Compound & System & Theory & Remark & Result \\
\hline
gas-phase dissociation GaMe2(iBu) → GaMe2 + iBu & - & CCSD(T)//ωB97X-D3(BJ) & not checked against measurements & D_0 3.18 eV \\
amorphous Ga-Zn mixed oxide with a molar Ga-to-Zn ratio of 5:1 & Ga atom (bonded to 4 O; 3.91 Å from the defect) (the higher in shift of 2 such) at interstitial H (charge -1; as H on metal; nearest metals Ga at 1.6 Å, Ga at 1.7 Å, Ga at 2.8 Å, Ga at 3.0 Å and Ga at 3.1 Å) & r²SCAN & not checked against measurements; a learned potential made the glass; usually not the lowest form at this charge; without the cell's charged background, about 0.2 eV higher per unit of positive charge; with the core hole its sign may differ & initial-state Ga 1s core-level shift (CLS) from the mean Ga binding energy in the defect-free film 0.39 eV; initial-state Ga 1s core-level binding energy shift relative to the same atom in the defect-free structure 0.00 eV \\
β-Si3N4(0001) with 6.0 NH2 and 6.0 NH per nm² & O atom (in C5CrO5; bonded to C; 2.4 Å above the adsorbate-free surface's top heavy atom; one of 4 alike) of the adsorbed product of the step Cr(CO)6 → Cr(CO)5* + CO, coverage 0.67 per nm² & r2SCAN ΔSCF on r2SCAN+rVV10 geometries & not checked against measurements; the product may have lower forms; less sure, as electrons probably drifted into a level that the hole pulls down & ΔBE(O 1s) vs. O bonded to C in Cr(CO)6(g) -2.63 eV; screening contribution to the O 1s binding energy shift with respect to O bound to C in gaseous Cr(CO)6 -1.01 eV \\
substitutionally Mn-doped Σ5 (210)[001] symmetric tilt GB in fcc Cu & 1 Mn atom per 0.14 nm² of GB, loaded normal to the GB at 0 K, lateral dimensions fixed, 30-site bicrystal, minimum width 3.6 Å, GB spacing 12 Å, strain relative to the clean bicrystal length, tension positive & RPBE & not fully relaxed & tensile stress at 23.25% strain 9.8 GPa; tensile stress at 24% strain 10.5 GPa \\
Si-rich hydrogenated amorphous silicon nitride (a-SiN:H, 13 at.% H, Si52N56H16 supercell) & one N2 molecule, single-cell bottleneck, center-to-nearest-atom distance 1.81 Å in the pristine glass, closest gas–glass approach 2.21 Å between N and N & rev-vdW-DF2 on r2SCAN+rVV10 geometries & not checked against measurements; the glass is a bond-switching model; for the intact gas, which may also react with the glass; the gas reacts beyond the saddle; the gas is partly an ion, which semilocal DFT favours & percolation barrier for permeation through the glass, measured from the free gas 4.05 eV; activation energy for diffusion, from the most stable site to the top of the easiest path through the glass 4.19 eV \\
Hf on Ru's site in amorphous Ru72B28 & mean over sites & r²SCAN & not checked against measurements; a learned potential made the glass & site-substitution energy against elemental bulk Hf and Ru -1.31 eV \\
Si3H8* → SiH3SiH2* + SiH3* on Si-terminated NiSi2(111) with 15.6 preadsorbed Si atoms/nm² & lateral cell area: 1.15 nm² & rev-vdW-DF2 & this method missed its lab check on clean surfaces' barriers & activation energy (Ea) relative to the adsorbed reactant state 1.05 eV; saddle-point energy with respect to the gaseous reactant 0.60 eV; ΔEa,app (covered − clean), with gas-phase reference states 0.30 eV \\
single H-for-Ru substitution in the uppermost atomic plane of Ru(10-11) & including vacancy formation, with H sitting at the side of the vacancy & rev-vdW-DF2 & this method missed its lab check on pure metals & ΔE_sub for H replacing Ru, gas-phase ½ H2 and solid Ru references 0.50 eV; segregation energy E_seg with respect to the same type of site at a depth of 4.4 Å (negative if this site is favoured) -2.10 eV \\
polar Pca2₁ phase of ZrO2 with 6.25 cat.% Nd and compensating vacancies on 1.56% of O sites & (001) growth plane, 0% biaxial strain, disorder represented by a single quasi-random Zr30Nd2O63 supercell & r2SCAN+rVV10 & - & crystallographic density 6.072 g/cm^3; effective polar phonon frequency ω_eff 294 1/cm \\
the reaction Si3H8* → SiH3SiH2SiH2* + H* on Si-terminated MnP-type RhSi(011) (axes b < a < c) precovered with 4.4 PF3 per nm² & 1.58 nm² cell & RPBE//rev-vdW-DF2 & not checked against measurements; it may split as it lands & ΔE of reaction with adsorbates at infinite separation 0.46 eV \\
amorphous In-Zn mixed oxide with a molar In-to-Zn ratio of 1:3 & O atom (bonded to 2 In and 2 Zn; to 1 In and 2 Zn without the defect; 3.33 Å from the defect) at interstitial H (charge +1; as a hydroxyl; nearest metals Zn at 2.3 Å, Zn at 2.5 Å, In at 2.6 Å, In at 2.9 Å and Zn at 2.9 Å) & HSE06 on r2SCAN geometries & such values missed their lab check; a learned potential made the glass; includes a lasting rearrangement of the glass & ¹⁷O quadrupole coupling constant (C_Q) 3.28 MHz \\
bare β-Ga2O3(010) & ordered monolayer of the amine C8H19N (R-NH2 → RNH2*, R = octyl), 4.37 molecules per nm², 3 per cell & r2SCAN+rVV10 on rev-vdW-DF2 geometries & this kind of calculation missed its lab check; such changes were mostly too negative; includes a rearrangement of the surface & work function shift ΔΦ on coating (vacuum-level step, excluding band bending) -2.52 eV \\